formula, symmetry, case, functional, remark, result
non-crystalline In–Ga–Zn oxide with [In]:[Ga]:[Zn] = 5:1:6, -, "In atom (bonded to 5 O; to 6 O without the defect; 3.32 Å from the defect) at interstitial H (charge -1; as H on metal; nearest metals In at 1.8 Å, Zn at 2.2 Å, Zn at 2.5 Å, Zn at 3.2 Å and In at 3.3 Å)", LAK on r2SCAN geometries, "such values missed their lab check, which had only other elements; a learned potential made the glass; usually not the lowest form at this charge", quadrupole coupling constant C_Q of ¹¹⁵In 312 MHz
reactant complex of the gas-phase reaction Al(CH3CH(CH3)O)(CH3)2 + Si(NH2)4 → Al(CH3)2(NH2) + Si(NH2)3(OCH(CH3)2), -, singlet; second reactant: a molecular model of an amino group; surface modeled: silicon nitride, ωB97M-V//ωB97X-D3(BJ), not checked against measurements, relative enthalpy at 298 K (vs. separated reactants) -116.5 kJ/mol
β-phase Si3N4(0001) with surface group densities of 6.0 nm⁻² (NH2) and 6.0 nm⁻² (NH), -, "reaction N-H* + SiPh(OMe)3 → N-SiPh(OMe)2* + MeOH (first ligand exchange), periodic surface cell, 1.50 nm²", transition-state theory on ωB97M-V//r2SCAN+rVV10, r2SCAN+rVV10 missed its lab check on barriers; a higher saddle may lie on the way, "log10 of the surface reaction rate constant in s⁻¹, starting from the adsorbed state, at 100 °C -2.2; log10 of the surface reaction rate constant in s⁻¹, starting from the adsorbed state, at 200 °C 0.8; log10 of the surface reaction rate constant in s⁻¹, starting from the adsorbed state, at 300 °C 2.8; log10 of the surface reaction rate constant in s⁻¹, starting from the adsorbed state, at 400 °C 4.2"
intermetallic TaAl3, No. 139, "D022 structure, in shear on (010) along [100], other stresses relaxed", GGA-PBEsol, not checked against measurements, γ_eng at τ_peak 24.5 %
hydroxylated m-ZrO2(-111) with 4.5 bridging OH/nm², -, "MoCl5 adsorbed on a full inhibitor layer of acetic acid (bound by AcOH + OH* → C2H3O2* + H2O; 4.5 per nm²), less one molecule per cell,, 1.33 nm² supercell, gas pressure 10 Pa", transition-state theory on rev-vdW-DF2//r2SCAN+rVV10, not checked against measurements; with estimated vibrations, "base-10 logarithm of the equilibrium fractional coverage of the intact adsorbate at 400 °C, without reactions -8.4"
H-covered Si(001)-2×1, -, "reaction GeH3SiH3(g) + H* → GeH3* + SiH4(g) (exchange with a surface group; the molecule's Ge atom gives one of its own H atoms to the leaving group, and takes the surface's) at a surface Ge atom next to Ge, 2.36 nm² cell", transition-state theory on HSE06-D3(BJ)//r2SCAN+rVV10 with a ωB97M-V cluster correction, not checked against measurements, lg(r/s⁻¹) per vacant site for reaction from the gas phase at 400 °C and 1 Torr -6.9; lg(r/s⁻¹) per vacant site for reaction from the gas phase at 600 °C and 1 Torr -4.6; lg(r/s⁻¹) per vacant site for reaction from the gas phase at 800 °C and 1 Torr -3.1; lg(r/s⁻¹) per vacant site for reaction from the gas phase at 1000 °C and 1 Torr -2.1; base-10 logarithm of the forward reaction rate constant (s⁻¹) from the adsorbed complex at 400 °C 0.8; base-10 logarithm of the forward reaction rate constant (s⁻¹) from the adsorbed complex at 600 °C 3.8
gas-phase dissociation AlMe2(NMe2)⁺ → AlMe(NMe2) + CH3⁺, -, -, ωB97M-V//ωB97X-D3(BJ), not checked against measurements, 0 K dissociation energy 5.73 eV
amorphous-phase InGaZnO4, -, "O atom (bonded to 1 In and 3 Zn; 3.54 Å from the defect) at interstitial H (charge -1; as a hydroxyl; nearest metals Zn at 2.3 Å, In at 2.4 Å, Zn at 2.4 Å, Zn at 2.5 Å and Zn at 2.8 Å)", LAK on r2SCAN geometries, "such values missed their lab check; a learned potential made the glass; it may ionize in a larger cell; metals trap two of the electrons, and in HSE06 such forms are almost never as stable as charge +1; includes a lasting rearrangement of the glass", C_Q(¹⁷O) -2.58 MHz
face-centered cubic Ir, -, "Ir-vacancy-assisted migration of Ir-site Ga, path: the lowest for long-range travel", GGA-PBEsol, this method missed its lab check, diffusion barrier at -1.5% volume change under isotropic (hydrostatic) strain 2.608 eV; diffusion barrier at +1.5% volume change under isotropic (hydrostatic) strain 2.447 eV; minimum hopping barrier among orientations at ε_biaxial = -2% in the (111) plane 2.597 eV; minimum hopping barrier among orientations at ε_biaxial = +2% in the (111) plane 2.230 eV; E_m under [100] uniaxial stress at -1% strain (most favourable orientation) 2.488 eV; E_m under [100] uniaxial stress at +1% strain (most favourable orientation) 2.394 eV
MoF6 on the bare tungsten (110) surface, -, molecularly adsorbed at 0.88 per nm², rev-vdW-DF2, "partly dissociated, with a bond stretched by over 18%; at best metastable, as a reacted form is lower in r2SCAN+rVV10", minimum F-W distance between adsorbate F and surface W 2.04 Å
cubic BN, -, "Si substituting for B, defects of charge +1, ignoring scattering from mobile carriers", r2SCAN + T-matrix and Boltzmann transport, this method missed its lab check on dopants that give free carriers; the defect's scattering is probably a little low, lattice thermal conductivity at 300 K for a defect concentration of 1 × 10¹⁷ cm⁻³ 813 W/(m K); κ_L at 300 K with 1 × 10¹⁸ defects/cm³ 804 W/(m K); phonon thermal conductivity at 300 K and a defect density of 1 × 10¹⁹ cm⁻³ 736 W/(m K); κ_latt(300 K) at a defect concentration of 1×10²⁰ cm⁻³ 505 W/(m K); lattice thermal conductivity (LTC) with 1 × 10^21 defects/cm^3 at T = 300 K 239 W/(m K)
C2H4 adsorbed on Si-terminated hexagonal MoSi2(10-11), -, -, detailed balance with unit sticking on optB88-vdW//rev-vdW-DF2, the same calculation in rev-vdW-DF2 missed its lab check on binding energies, log10 k_des (s⁻¹) at 200 °C 2.9; log10 k_des (s⁻¹) at 300 °C 5.4; log10 k_des (s⁻¹) at 400 °C 7.1
gaseous TaCl5(PH3)⁺, -, "doublet, in loosely held pieces, cation of: pentachloro(phosphine)tantalum", ωB97X-D3(BJ), DFT may falsely share the charge between the ion's pieces, ZPE 0.918 eV
rhombohedral LaAlO3, No. 167, "Sn substituting for Al, charge +1, atom: Al with 6 O at 1.90 to 1.91 Å, 5.4 Å from the defect", HSE06 ΔSCF on r2SCAN geometries, "such values missed their lab check, which had only other elements", Al 2p binding energy shift with respect to the pristine bulk 0.10 eV
SiI3N(CH3)2(ads) → SiI2N(CH3)2(ads) + I(ads) on Si-terminated NbSi2(10-12), -, -, optB88-vdW//rev-vdW-DF2, not checked against measurements, ΔE_r (each adsorbed species calculated separately) -1.64 eV
non-crystalline In–Ga–Zn oxide with [In]:[Ga]:[Zn] = 3:1:1, -, "Zn atom (neighbours O at 1.88, 1.90, 2.05 and 2.07 Å; nearest metal Zn at 2.76 Å), melt-quench model no. 2, without defects", HSE06 ΔSCF on r2SCAN geometries, not checked against measurements; a learned potential made the glass, zinc 2p core-level binding energy minus its mean value in the film without defects -0.11 eV
"Ta-doped SnO2 (P42/mnm, 2.08% of Sn sites substituted, 5.7×10²⁰ cm⁻³)", -, "neutral dopants in a periodic supercell, undoped r2SCAN lattice parameters, without SOC", r²SCAN, the same calculation in HSE06 missed its lab check, "computed E_g(doped) − E_g(undoped), taken between host-like band edges 0.053 eV"
gaseous LaF2, -, name: lanthanum difluoride, B2GP-PLYP-D3(BJ)//ωB97X-D3(BJ), -, vertical IE 5.83 eV
amorphous In-Ga-Zn oxide (In:Ga:Zn = 10:1:1), -, "In atom (bonded to 6 O; 2.60 Å from the defect) at interstitial H (charge -1; as a hydroxyl; nearest metals Zn at 2.5 Å, In at 2.6 Å, In at 2.7 Å, In at 3.4 Å and In at 3.6 Å)", r²SCAN, "such values missed their lab check, which had only other elements; a learned potential made the glass; it may ionize in a larger cell; metals trap two of the electrons, and in HSE06 such forms are almost never as stable as charge +1; includes a lasting rearrangement of the glass", quadrupole coupling constant C_Q of ¹¹⁵In -148 MHz; electric-field-gradient (EFG) asymmetry η 0.87
"Al0.67Sc0.33N:Ga (25 cat%), layered hexagonal structure with the layers fixed flat", -, "0 GPa, Al20Sc16Ga12N48 quasirandom supercell, single configuration", r2SCAN+rVV10, -, lattice parameter a 3.437 Å; c lattice parameter 4.378 Å
metathesis reaction YCl3 + Al(CH3)3 → Y(CH3)Cl2 + Al(CH3)2Cl in the gas phase, -, -, PW6B95-D3(BJ)//ωB97X-D3(BJ), not checked against measurements, heat of reaction ΔH at 298 K 64.5 kJ/mol
"Mo-substituted ScSi(010) (Sc-terminated, one Sc → Mo, site depth 4.8 Å)", -, axes c < a < b, rev-vdW-DF2, "run without spin, though it may be magnetic", vertical offset of Mo above the highest atoms of the clean substrate -4.93 Å; Mo displacement from the ideal lattice site 0.11 Å; closest molybdenum–silicon contact distance 2.62 Å; atoms-in-molecules (AIM) charge of molybdenum 0.17 e; largest shift in a host atom's position 0.24 Å
vacuum-separated Hf0.5Zr0.5O2 (001) slab containing 6 cation layers and constructed from the monoclinic structure (space group P21/c), -, "interleaved Hf and Zr planes, top and bottom surfaces each with 2 HF adsorbed per 27 Å² cell", r2SCAN+rVV10, not checked against measurements; sensitive to the arrangement of H, CN_eff (cation layer 1 from the higher-E_vac side) 6.7; CN_eff (cation layer 2 from the higher-E_vac side) 6.8; CN_eff (cation layer 3 from the higher-E_vac side) 6.7; CN_eff (cation layer 4 from the higher-E_vac side) 6.7; CN_eff (cation layer 5 from the higher-E_vac side) 6.7; CN_eff (cation layer 6 from the higher-E_vac side) 6.7
vitreous AlN, -, "reaction Al-N + H2O → Al-OH + H-N of one molecule with one Al-N bond, one representative bond, d(Al–N) = 1.87 Å, forming ∠Al–N–Al = 110° and 114°, attacked Al bound to 4 N, leaving N to 3 Al", PBE0-D3(BJ) on r2SCAN+rVV10 geometries, a learned potential made the glass, computed band gap at Γ of the host cell before the molecule is added 4.45 eV
iridium silicide (IrSi), No. 62, "O in an interstitial position, another low-energy site, O with 2 Si and 1 Ir neighbors, 1.39 Å from the nearest ideal Si lattice position", r²SCAN, not checked against measurements, energy relative to the most stable r2SCAN site (O with 1 Si and 3 Ir neighbors) excluding zero-point energy 0.02 eV
C at the Cu(111)/TiN(111) coincidence interface with Ti-terminated TiN, -, "0.66 nm² of interface per solute atom, surface cell ratio 4:3, relative rotation 30°, residual TiN strain -2.4% / -2.4%", r²SCAN, "not checked against measurements; an idealized interface, with no sites tried inside the TiN", "segregation energy at the most stable site, relative to an interstitial site in bulk Cu (negative = favorable segregation) -2.34 eV"
gas-phase ion-pair formation e⁻ + Rh(thd)(CO) → Rh(CO)⁺ + thd⁻ + e⁻, -, "thd: 2,2,6,6-tetramethyl-3,5-heptanedionato", ωB97M-V//ωB97X-D3(BJ), not checked against measurements, 0 K thermochemical threshold energy 8.29 eV
Au, Fm-3m, Ti on Au's site at the top of the slip by 1/6[11-2] on (111), r²SCAN, -, Bader charge on Ti at the site closest to the fault plane 1.60 e; nearest-neighbor distance of Ti on the site nearest the fault plane 2.798 Å; Bader charge on Ti in the bulk-like region far from the fault 1.60 e; nearest-neighbor distance of Ti far from the fault 2.869 Å; relaxation volume Ω_rel in the bulk-like region distant from the fault -1.4 Å³
"AlMe2(OiPr) adsorbed on Si(100)-(2×1), with one OH and one H on each dimer, and every OH on the same side of the row", -, molecularly adsorbed at 0.85 per nm², RPBE-D3//r2SCAN+rVV10, "not checked against measurements; counts from the monomer, though the vapour can be largely dimers", binding energy to the surface (negative if bound) -1.40 eV
amorphous Ga-Zn-O with Ga:Zn = 1:5, -, "Zn atom (bonded to 4 O; 3.82 Å from the defect) at interstitial H (charge -1; as a hydroxyl; nearest metals Zn at 2.5 Å, Zn at 2.6 Å, Zn at 2.7 Å, Zn at 3.0 Å and Zn at 3.0 Å)", HSE06 on r2SCAN geometries, "such values missed their lab check; a learned potential made the glass; it may ionize in a larger cell; metals trap two of the electrons, and in HSE06 such forms are almost never as stable as charge +1", ⁶⁷Zn NQCC (C_Q) 29.9 MHz
the gas-phase dissociation AlMe(tBu) → AlMe + tBu, -, -, CCSD(T)//ωB97X-D3(BJ), not checked against measurements, energy required to break the bond at T = 0 K 1.33 eV
isolated Y⁰–Te⁰ atom pair, -, lowest-energy spin-unrestricted solution found, scalar-relativistic Hartree-Fock, unlike r2SCAN's, number of spin-up minus spin-down electrons with the atoms 0.4 Å apart 3; number of spin-up minus spin-down electrons with the atoms 0.45 Å apart 3; number of spin-up minus spin-down electrons with the atoms 1.1 Å apart 3; number of spin-up minus spin-down electrons with the atoms 1.5 Å apart 3